DFT results

clean (100) surface of tungsten, one impact of a neutral 25 eV He atom, incident along the normal, on a line that passes 0.55 Å from W at the top and 1.49 Å from W 1.5 Å below the top, slab at 0 K by RPBE molecular dynamics (remark: not checked against measurements; the slab relaxed to another structure in this functional; one trajectory, not a mean) → kinetic energy of the scattered He 22.19 eV, reflected He energy as a percentage of its incident energy 88.8 %